Simulation summary

DFT-PBE gives a sheet of SnMoSe4 (+1.6% uniaxial strain in its plane, at right angles to a shortest lattice vector) (remark: doubtful) an E_strain of 1.309 meV/atom.
rev-vdW-DF2 predicts that GaB3N3As in Pmm2 (at 2 GPa) has a V/N of 11.6 Å3/atom.
MACE-MPA-0 (machine-learned potential) predicts that rocksalt hafnium(IV) carbide in Fm-3m, #225 (-2% strain applied along the [001] axis) has a V/N of 12.4 Å3/atom.
RPBE gives AlB2-type VB2 in P6/mmm a DOS near EF (about ±0.2 eV) of 0.394 states/eV per atom and an average Fermi velocity of 5.036 10⁵ m/s.